Computed values

Crystal, Symmetry, Case, Method, Remark, Specific surface energy [J/m2], experimental value
Cu2Au3(001) surface, "C2/m, No. 12", 4.5 Å slab, optB88-vdW, doubtful: it includes the strain energy of another functional's geometry, 1.31, Cu0.4Au0.6 (alloy): mean surface energy 0.91 J/m² (1123 K)
MnSbTe(001) surface, "P2_1/c, No. 14", 8.9 Å slab, PET-OMat-S (machine-learned potential), -, 0.50, -
RuTa2(110) surface, "P4/mmm, No. 123", 6.7 Å slab, BEEF-vdW, -, 2.62, -
AuLa2P2O(110) surface, "C2/m, No. 12", 8.0 Å slab, hybrid DFT (HSE06), doubtful: it includes the strain energy of another functional's geometry, 1.09, -
WTi(110) surface, "Cmme, No. 67", 7.7 Å slab, DFT (PBEsol), -, 2.90, -
Ag2AuPt(110) surface, "Pmm2, No. 25", 4.6 Å slab, DFT (r2SCAN), -, 1.12, -
hcp calcium metal(0001) surface, -, 19.2 Å slab, optB86b-vdW, doubtful: it includes the strain energy of another functional's geometry, 0.54, -
NiGe (nickel monogermanide), "P6/mmm, No. 191", "(10-10) facet, 10.0 Å slab", WC, doubtful: it includes the strain energy of another functional's geometry, 1.65, -
SnCd2Pb2Se5(100) surface, "R-3m, No. 166", 10.7 Å slab, DFT (PBEsol), -, 0.56, -
InAuSb(110) surface, "F-43m, No. 216", 4.7 Å slab, hybrid DFT (HSE06), doubtful: it includes the strain energy of another functional's geometry, 0.40, -
HgZnSe2, Cm, "(010) surface, 8.3 Å film", DFT (r2SCAN), -, 0.27, -
ZnNiTi4(101) surface, "P4/mmm, No. 123", 11.4 Å slab, DFT (PBEsol), -, 2.27, -
Al2Pt2Ba(100) surface, "P4/nmm, No. 129", 4.4 Å slab, rev-vdW-DF2, doubtful: it includes the strain energy of another functional's geometry, 0.96, -
Ni3Mo(10-10) surface, "P6_3/mmc, No. 194", 8.7 Å slab, DFT (r2SCAN), -, 2.51, -
Co3WTi2Ge3(010) surface, "Amm2, No. 38", 20.9 Å slab, HSEsol, doubtful: it includes the strain energy of another functional's geometry, 2.04, -
Ni2SnSb, Pmmn, "(001) surface, 13.5 Å film", MS1, doubtful: it includes the strain energy of another functional's geometry, 1.27, -
SnZrHf(100) surface, "Pnma, No. 62", 11.7 Å slab, HISS+SOC, doubtful: it includes the strain energy of another functional's geometry, 1.85, -
Al5Ti(100) surface, "C2/m, No. 12", 11.7 Å slab, EAM (force field), -, 0.79, -
LaO3(001) surface, "Cmcm, No. 63", 4.2 Å slab, PET-MAD-S 1.6 (machine-learned potential), -, 0.62, -
InPt2Sc(110) surface, "P4/mmm, No. 123", 17.0 Å slab, r2SCAN+SOC, -, 0.92, -
Pd3Co5(11-20) surface, "P3m1, No. 156", 3.9 Å slab, HISS, doubtful: it includes the strain energy of another functional's geometry, 1.48, -
AlCuCa(100) surface, "Pnma, No. 62", 10.5 Å slab, PET-OMat-S (machine-learned potential), -, 0.96, -
Cu4Ni2Ca(101) surface, "I4/mmm, No. 139", 3.8 Å slab, HISS, doubtful: it includes the strain energy of another functional's geometry, 1.48, -
Pd (palladium), "R-3m, No. 166", "(0001) facet, 13.6 Å slab", DFT (PBEsol), -, 1.63, "Pd (fcc, Fm-3m): mean surface energy 2.1 J/m²"
Fe2CoPt, I-4m2, "(100) surface, 5.4 Å film", BEEF-vdW, doubtful: it includes the strain energy of another functional's geometry, 2.18, -
Ti4Fe, I4/m, "(100) surface, 7.1 Å film", hybrid DFT (HSE06), doubtful: it includes the strain energy of another functional's geometry, 2.61, -
Ag2CuAl2, R3m, "(11-20) surface, 5.7 Å film", EAM (force field), -, 1.18, -
SrSiV2O8(10-10) surface, "P-3, No. 147", 9.2 Å slab, hybrid DFT (HSE06), -, 0.67, -
Zn2CuBa(11-20) surface, "R-3m, No. 166", 4.3 Å slab, DFT (PBEsol), -, 0.83, -
RbNa2SbO4, I-42m, "(100) surface, 5.9 Å film", DFT (r2SCAN), -, 0.50, -
Cu2SiO3, Cmc21, "(110) surface, 4.7 Å film", DFT (r2SCAN), -, 0.57, -
In6La5Sr(100) surface, "Immm, No. 71", 8.3 Å slab, BLYP, doubtful: it includes the strain energy of another functional's geometry, 0.56, -